Calculated properties

Ta4NiAl11 in C222, +1% biaxial strain in the (001) plane / SevenNet-0 (machine-learned potential) / E_strained − E_unstrained 2.135 meV atom⁻¹ / average in-plane stress (tensile positive) 2.152 GPa
GaAlAsSb in R3m, +1.6% biaxial strain in the (0001) plane / DFT (LDA) / E_strained − E_unstrained 4.950 meV atom⁻¹ / average in-plane stress (tensile positive) 1.996 GPa
cubic Cs3AlF6, uniaxially strained by +1% along [110], zero transverse strain / DFT-PBEsol / E_strained − E_unstrained 0.309 meV atom⁻¹ / σ (uniaxial, tension positive) 0.472 GPa
Ta2O5 in Cmmm, ε_[010] = +1%, uniaxial / DFT-PBEsol / E_strained − E_unstrained 1.227 meV atom⁻¹ / σ (uniaxial, tension positive) 2.844 GPa
Zr2VRu3Si3 in Amm2, +1% isotropic strain within the (001) plane / SevenNet-0 (machine-learned potential) / E_strained − E_unstrained 1.801 meV atom⁻¹ / average in-plane stress (tensile positive) 1.864 GPa
AlBNP in P-6m2, +1.5% (0001) biaxial strain, out-of-plane dimension fixed / PBE+D3 / E_strained − E_unstrained 11.26 meV atom⁻¹ / average in-plane stress (tensile positive) 7.878 GPa
MgZnTe2 in P3m1, +3% biaxial strain in the (11-20) plane / CHGNet 0.3.0 (machine-learned potential) / E_strained − E_unstrained 7.075 meV atom⁻¹ / average in-plane stress (tensile positive) 1.261 GPa
rutile NiF2, +3% (001) biaxial strain, out-of-plane dimension fixed / DFT-PBEsol (remark: doubtful) / E_strained − E_unstrained 12.23 meV atom⁻¹ / average in-plane stress (tensile positive) 6.300 GPa